Calculated properties

layered hexagonal (held flat) GaN with compensating vacancies on 2.08% of the cation sites and compensating vacancies on 2.08% of the N sites, supercell of Ga47N47, σij = 0 for all components | r2SCAN+rVV10 | cell volume divided by the number of cation sites 22.21 Å3 | ratio of the c to the a lattice parameter 1.415